Computed values

Compound  System  Theory  Remark  Result
cleavage of the In–P bond by HF in water for the In(OH)2(H2O)-PH2 cluster model of InP  microsolvated by 3 extra waters, 1 mol/L etchant, metal binds the entering ligand first  DLPNO-CCSD(T)/CBS//B3LYP-D4 plus ωB97M-V/SMD solvation  this method missed its lab check; no saddle was found, so a constrained structure stands in for it; includes the metal's uptake of water; the metal may hold too few waters  ΔG(separated reactants → transition state 2) for forming the In–F bond at 25 °C 47.2 kJ/mol
aqueous cleavage of the Si-O bond of Si(CH=CH2)(OH)2-OSiH3 (a cluster model of a low-k film or a silane's monolayer) by water (helped by H3PO4)  explicit solvation by 3 further H2O, 1 mol dm⁻³ etchant, by an associative mechanism  ωB97M-V/SMD//B3LYP-D4  this method missed its lab check; in ωB97M-V/SMD it lies below a neighboring minimum, so is no barrier from that side  free energy of the hydrogen-transfer transition state TS2 with respect to the isolated reactants at 25 °C 83.5 kJ/mol
aqueous cleavage of the Si-O bond of SiF2-O in the ring SiF2O(SiH2O)4 (a cluster model of SiO2) by HF with H3O⁺  extra explicit H2O: 3, etchant: 1 mol/L, preassociated, mechanism: associative  PBE0-D3(BJ)/SMD//B3LYP-D4  this method missed its lab check; in ωB97M-V/SMD it lies below a neighboring minimum, so is no barrier from that side  free energy of the hydrogen-transfer transition state TS2 with respect to the isolated reactants at 25 °C 43.9 kJ/mol; G(TS3, Si-O breaking) − ΣG(isolated reactants) at 25 °C 51.2 kJ/mol
aqueous-phase Si–O bond-breaking reaction between H3PO4 and Si(OH)2F-OH  explicit solvation by 3 further H2O, 1 mol dm⁻³ etchant, by an associative mechanism  LC-ωPBE-D3(BJ)/SMD//B3LYP-D4  this method missed its lab check; in ωB97M-V/SMD it lies below a neighboring minimum, so is no barrier from that side  free energy of the hydrogen-transfer transition state TS2 with respect to the isolated reactants at 25 °C 26.8 kJ/mol
aqueous cleavage of the Si-O bond of Si(OH)2-O in the ring Si(OH)2O(SiH2O) (a cluster model of strained SiO2) by water (helped by H3PO4)  explicit solvation by 3 further H2O, 1 mol dm⁻³ etchant, by an associative mechanism  PBE0-D3(BJ)/SMD//B3LYP-D4  this method missed its lab check; in ωB97M-V/SMD it lies below a neighboring minimum, so is no barrier from that side  free energy at 25 °C of the transition state TS2 for Si–O cleavage with 3-fold H transfer relative to the reactants at infinite separation 11.5 kJ/mol
aqueous-phase Si–N bond breaking by HF in silicon nitride modeled by the Si(NH2)2(OH)-NHSiH3 cluster  explicit solvation by 3 further H2O, 1 mol dm⁻³ etchant, by an associative mechanism  ωB97M-V/C-PCM//B3LYP-D4  this method missed its lab check; in ωB97M-V/SMD it lies below a neighboring minimum, so is no barrier from that side  free energy of the hydrogen-transfer transition state TS2 with respect to the isolated reactants at 25 °C 0.6 kJ/mol; Gibbs energy change from the isolated reactants to the fifth transition state (H transfer) at 25 °C -14.4 kJ/mol; Gibbs energy of the seventh transition state relative to the separated reactants (Si-N breaks, 25 °C) -1.1 kJ/mol
HF-induced Si–N scission of Si(OSiH3)2(OH)-NHSiH3 (SiON cluster model) in water  explicit solvation by 3 further H2O, 1 mol dm⁻³ etchant, by an associative mechanism  ωB97M-V/C-PCM//B3LYP-D4  this method missed its lab check; in ωB97M-V/SMD it lies below a neighboring minimum, so is no barrier from that side  free energy of the hydrogen-transfer transition state TS2 with respect to the isolated reactants at 25 °C 51.7 kJ/mol
the aqueous cleavage of the Si-O bond of SiF-O at a corner of the cube Si8O12, whose other corners bear H (a cluster model of SiO2) by water  3 further explicit waters, in pure water, associative path  ωB97M-V/C-PCM//B3LYP-D4  this method missed its lab check; in ωB97M-V/SMD it lies below a neighboring minimum, so is no barrier from that side  free energy of the hydrogen-transfer transition state TS2 with respect to the isolated reactants at 25 °C 34.8 kJ/mol
the aqueous cleavage of the Sb-O bond of Sb(OH)2-OSb(OH)2 (a cluster model of the native oxide of a III-V compound of Sb) by H2O2 (keeping its O-O bond)  3 further explicit waters, etchant at 1 mol/L, associative path  ωB97M-V/C-PCM//B3LYP-D4  this method missed its lab check; no saddle was found, so a constrained structure stands in for it  free energy of the second transition state (Sb–O bond breaking) relative to the isolated reactants at 25 °C 41.8 kJ/mol
the aqueous cleavage of the Si-O bond of Si(OSiH3)2(OH)-OSiH3 (a cluster model of SiO2) by HF with H3PO4  3 further explicit waters, etchant at 1 mol/L, its parts already together, associative path  LC-ωPBE-D3(BJ)/SMD//B3LYP-D4  this method missed its lab check; in ωB97M-V/SMD it lies below a neighboring minimum, so is no barrier from that side  free energy of the hydrogen-transfer transition state TS2 with respect to the isolated reactants at 25 °C 42.0 kJ/mol
aqueous cleavage of the Si-O bond of Si(OH)2F-OSiH3 (a cluster model of SiO2) by water (helped by NH4⁺)  explicit solvation by 3 further H2O, 1 mol dm⁻³ etchant, by an associative mechanism  PBE0-D3(BJ)/SMD//B3LYP-D4  this method missed its lab check; in ωB97M-V/SMD it lies below a neighboring minimum, so is no barrier from that side  free energy of the hydrogen-transfer transition state TS2 with respect to the isolated reactants at 25 °C 47.0 kJ/mol; Gibbs energy ΔG of transition state 3 (hydrogen transfer step) with respect to infinitely separated reactants at 25 °C 52.2 kJ/mol
the aqueous cleavage of the Si-Ge bond of SiH2(OH)-Ge(GeH3)3 (a cluster model of SiGe) by HF  3 further explicit waters, etchant at 1 mol/L, associative path  ωB97M-V/C-PCM//B3LYP-D4  this method missed its lab check; in ωB97M-V/SMD it lies below a neighboring minimum, so is no barrier from that side  free energy of the second transition state (Si–Ge bond breaking) relative to the isolated reactants at 25 °C 59.4 kJ/mol
the aqueous cleavage of the Si-N bond of Si(NH2)2(OH)-NHSiH3 (a cluster model of silicon nitride) by water (helped by NH3)  3 further explicit waters, etchant at 1 mol/L, associative path  PBE0-D3(BJ)/SMD//B3LYP-D4  this method missed its lab check; in ωB97M-V/SMD it lies below a neighboring minimum, so is no barrier from that side  free energy of the hydrogen-transfer transition state TS2 with respect to the isolated reactants at 25 °C 41.0 kJ/mol; G(TS4) − G(separated reactants) for H transfer at 25 °C 28.0 kJ/mol
rupture of the Ge–H bond in Ge(GeH3)2(OH)-H (a cluster representing germanium) on reaction with OH⁻ in aqueous medium  explicit solvation by 3 further H2O, 1 mol dm⁻³ etchant, by an associative mechanism  PBE0-D3(BJ)/SMD//B3LYP-D4  this method missed its lab check; no saddle was found, so a constrained structure stands in for it  free energy of the second transition state (Ge–H bond breaking) relative to the isolated reactants at 25 °C 100.0 kJ/mol
the aqueous cleavage of the Si-Ge bond of Si(GeH3)3-GeH3 (a cluster model of SiGe) by OH⁻  3 further explicit waters, etchant at 1 mol/L, associative path  ωB97M-V/SMD//B3LYP-D4  this method missed its lab check; no saddle was found, so a constrained structure stands in for it  free energy of the second transition state (Si–Ge bond breaking) relative to the isolated reactants at 25 °C 48.3 kJ/mol
acid hydrolysis of the Si–O bond in the low-k organosilicate cluster model Si(OSiH3)(CH3)2-OSiH3 by aqueous H3O⁺  explicit solvation by 3 further H2O, 1 mol dm⁻³ etchant, by an associative mechanism  PBE0-D3(BJ)/SMD//B3LYP-D4  this method missed its lab check; in ωB97M-V/SMD it lies below a neighboring minimum, so is no barrier from that side; probably too high, as the hydronium must stay beside the bond  free energy of the second transition state (Si–O bond breaking) relative to the isolated reactants at 25 °C 83.9 kJ/mol
H3O⁺-assisted cleavage of the Si–N bond of Si(NH2)3-N(SiH3)2 (a Si3N4 model cluster) by H3PO4 in water  extra explicit H2O: 3, etchant: 1 mol/L, preassociated, mechanism: associative  LC-ωPBE-D3(BJ)/SMD//B3LYP-D4  this method missed its lab check; in ωB97M-V/SMD it lies below a neighboring minimum, so is no barrier from that side  free energy of the hydrogen-transfer transition state TS2 with respect to the isolated reactants at 25 °C -98.5 kJ/mol; G(TS4) − G(separated reactants) for H transfer at 25 °C -143.0 kJ/mol
the aqueous cleavage of the Si-N bond of SiH3-NHSiH3 (a cluster model of hydrogen-rich nitride or polysilazane) by HF2⁻  3 further explicit waters, etchant at 1 mol/L, associative path  DLPNO-CCSD(T)/CBS//B3LYP-D4 plus ωB97M-V/SMD solvation  this method missed its lab check; no saddle was found, so a constrained structure stands in for it  free energy of the second transition state (Si–N bond breaking) relative to the isolated reactants at 25 °C 2.4 kJ/mol
the aqueous cleavage of the Si-N bond of Si(OH)3-N(SiH3)2 (a cluster model of silicon nitride) by two HF  3 further explicit waters, etchant at 1 mol/L, its parts already together, associative path  r²SCAN-D4/SMD//B3LYP-D4  this method missed its lab check; in ωB97M-V/SMD it lies below a neighboring minimum, so is no barrier from that side  free energy of the hydrogen-transfer transition state TS2 with respect to the isolated reactants at 25 °C 27.0 kJ/mol
rupture of the Si–O bond of SiH2(SiH3)-OH, a molecular model of silicon, by H3PO4 in aqueous medium  explicit solvation by 3 further H2O, 1 mol dm⁻³ etchant, by an associative mechanism  PBE0-D3(BJ)/SMD//B3LYP-D4  this method missed its lab check; no saddle was found, so a constrained structure stands in for it  free energy of the second transition state (Si–O bond breaking) relative to the isolated reactants at 25 °C 33.9 kJ/mol
the aqueous cleavage of the B-O bond of B(OH)2-OSi(OH)3 (a cluster model of borosilicate glass) by HF with H3O⁺  3 further explicit waters, etchant at 1 mol/L, its parts already together, associative path  ωB97M-V/C-PCM//B3LYP-D4  this method missed its lab check; in ωB97M-V/SMD it lies below a neighboring minimum, so is no barrier from that side  free energy of the hydrogen-transfer transition state TS2 with respect to the isolated reactants at 25 °C 9.2 kJ/mol
the aqueous cleavage of the Si-O bond of Si(OSiH3)(OH)2-OSiH3 (a cluster model of SiO2) by HF  4 further explicit waters, etchant at 1 mol/L, associative path  ωB97M-V/C-PCM//B3LYP-D4  this method missed its lab check; in ωB97M-V/SMD it lies below a neighboring minimum, so is no barrier from that side  free energy of the hydrogen-transfer transition state TS2 with respect to the isolated reactants at 25 °C 50.2 kJ/mol; G(TS3, Si-O breaking) − ΣG(isolated reactants) at 25 °C 48.8 kJ/mol
aqueous cleavage of the Si-O bond of Si(OH)2-O in the ring Si(OH)2O(Si(OH)2O)3 (a cluster model of SiO2) by HF  explicit solvation by 3 further H2O, 1 mol dm⁻³ etchant, by an associative mechanism  LC-ωPBE-D3(BJ)/SMD//B3LYP-D4  this method missed its lab check; in ωB97M-V/SMD it lies below a neighboring minimum, so is no barrier from that side  free energy of the hydrogen-transfer transition state TS2 with respect to the isolated reactants at 25 °C 28.9 kJ/mol; Gibbs energy ΔG of transition state 3 (hydrogen transfer step) with respect to infinitely separated reactants at 25 °C 36.0 kJ/mol
H2PO4⁻-induced splitting of the B–O bond in the borosilicate glass model B(OH)2-OSi(OH)3 under aqueous conditions  explicit solvation by 3 further H2O, 1 mol dm⁻³ etchant, by an associative mechanism  PBE0-D3(BJ)/SMD//B3LYP-D4  this method missed its lab check; in ωB97M-V/SMD it lies below a neighboring minimum, so is no barrier from that side  free energy of the hydrogen-transfer transition state TS2 with respect to the isolated reactants at 25 °C 27.3 kJ/mol; G(TS3, B-O breaking) − ΣG(isolated reactants) at 25 °C 33.4 kJ/mol